Calculated properties

When BaMg2As2 in Fddd is calculated with GGA-PBEsol, the Debye temperature from elastic constants is 241.6 K.
When LaAlSeS in Pm (ε_biax = +0.8% in the (001) plane) is calculated with PET-OMAD-S (machine-learned potential), the E_strain is 0.968 meV/atom and the average of the two in-plane principal stresses (tension taken as positive) is 0.821 GPa.
When YZn3Ru2 in Cmmm (keeping the YZn3Co2 lattice) is calculated with HSE, the calculated band-gap energy is 0.00 eV.
When Ga3AlAs3Bi in R3m is calculated with DFT-LDA, the density of states N(E) averaged over approximately EF ± 0.2 eV is 0.065 states/eV per atom.
When Ga2NAs in P-4m2 is calculated with r²SCAN (remark: without LO-TO splitting), the highest-frequency Γ mode without LO–TO splitting is 519 1/cm.
We ran revPBE0 on Sr2SSe in R-3m and found that its calculated minimum direct band gap is 4.561 eV.
We ran GGA-PBEsol on La2AgCu3 in Pmm2 and found that its polycrystalline longitudinal elastic wave velocity vl is 3.583 km s⁻¹, its transverse elastic wave velocity in the polycrystal is 1.588 km s⁻¹ and its Debye temperature from elastic constants is 193.8 K.
When InGa4AlP6 in P3m1 is calculated with GGA-PBEsol (remark: without LO-TO splitting), the highest-frequency Γ mode without LO–TO splitting is 443 1/cm.
We ran r²SCAN on TaIrGe in F-43m (remark: without LO-TO splitting) and found that its highest-frequency Γ mode without LO–TO splitting is 209 1/cm.
We ran GGA-PBEsol on Lu2TaNbO8 in P2 and found that its polycrystalline longitudinal elastic wave velocity vl is 5.334 km s⁻¹, its transverse elastic wave velocity in the polycrystal is 2.810 km s⁻¹ and its Debye temperature from elastic constants is 412.2 K.
When Fe3GaPb2 in P6/mmm is calculated with GGA-PBEsol, the magnetization M is 0.00 μB per atom.
We ran r²SCAN on Sr3Se2Te in P-3m1 and found that its orientationally averaged effective hole mass (harmonic average) is 0.504 m_e.
We ran GGA-PBEsol on Cs2NaInI4 in P2/m and found that its bulk modulus B is 13 GPa.
We ran PET-OMat-S (machine-learned potential) on TaVIr2O8 in Immm (ε_biax = -1% in the (001) plane) and found that its V/N is 11.1 Å3/atom.
We ran r²SCAN+rVV10 on BAl2InN3P in Amm2 and found that its formation enthalpy is -0.83 eV atom⁻¹.
When Cu2Ga2Ge in P-3m1 (keeping the Rh2Ga2Ge lattice) is calculated with r²SCAN, the density of states N(E) averaged over approximately EF ± 0.2 eV is 0.325 states/eV per atom, the direction-averaged ωp is 7.508 eV, the ab-plane unscreened plasma frequency is 7.493 eV, the bare c-axis plasma frequency ωp,c is 7.538 eV, the ρ0λ averaged over transport directions is 9.539 10⁻¹⁶ Ω m² and the basal-plane ρλ is 9.683 10⁻¹⁶ Ω m².
We ran PET-OMAD-S (machine-learned potential) on Y2CuAl in P4/mmm and found that its c44 is 46.58 GPa, its ν_VRH is 0.276, its polycrystalline longitudinal elastic wave velocity vl is 4.608 km s⁻¹, its transverse elastic wave velocity in the polycrystal is 2.565 km s⁻¹ and its Debye temperature from elastic constants is 305.9 K.
We ran GGA-PBEsol on Pt4SeS3 in I-42m and found that its formation enthalpy is -0.40 eV atom⁻¹.
We ran r²SCAN on FrRbTiCl6 in F-43m (keeping the FrCsTiCl6 lattice) and found that its avg. NN distance rNN is 2.655 Å and its average nearest-neighbor distance at the 12-coordinate Rb site is 3.697 Å.
When NaSbSSe in R3m is calculated with r²SCAN, the electron effective mass m* is 0.21 m_e.
We ran GGA-PBEsol on GaAlPBi in P3m1 and found that its bulk modulus B is 57 GPa.
We ran r²SCAN on Ga2Al2PSbAs2 in Fmm2 and found that its electron effective mass m* is 0.15 m_e.
We ran r²SCAN on Ni6BiSb in Cmmm and found that its lowest zone-centre optic mode frequency (negative when imaginary) is 65.31 1/cm.
When Cd3HgS3Te in Pc is calculated with Stillinger-Weber (force field), the V/N is 26.9 Å3/atom.
When LiRh2Mg in Fm-3m is calculated with RPA@r²SCAN, the formation enthalpy is -0.13 eV atom⁻¹.
We ran GGA-PBEsol on Sc2RuCd2 in I4/mmm and found that its lowest zone-centre optic mode frequency (negative when imaginary) is 83.30 1/cm.
We ran SG4 on Hg2SnSiAs4 in I-4 (-1% biaxial strain in the (001) plane) (remark: without LO-TO splitting) and found that its highest-frequency Γ mode without LO–TO splitting is 366 1/cm.
When Ir3Si2Al in P4/mmm is calculated with HSE, the lowest zone-centre optic mode frequency (negative when imaginary) is 15.66 1/cm.
When zinc-blende InP ([001], [110] shear strain component = +5.4%) is calculated with GFN1-xTB (tight binding), the E_strain is 8.178 meV/atom and the shearing stress (τ) is 1.828 GPa.
When Pt4Pd3Si in I4/mmm is calculated with SevenNet-0 (machine-learned potential), the formation enthalpy is -0.24 eV atom⁻¹.
We ran r²SCAN on Mg2Zn2S3Te in R3m (+1.5% biaxial strain in the (0001) plane, other dimensions held) and found that its E_strain is 4.266 meV/atom and its average of the two in-plane principal stresses (tension taken as positive) is 1.878 GPa.
When HfVPtS6 in P3m1 (keeping the HfNbPtS6 lattice) is calculated with rVV10, the density of states N(E) averaged over approximately EF ± 0.2 eV is 0.321 states/eV per atom, the spin polarization around the Fermi energy is 77.09 % and the maximum atom-resolved spin moment is 1.173 μ_B.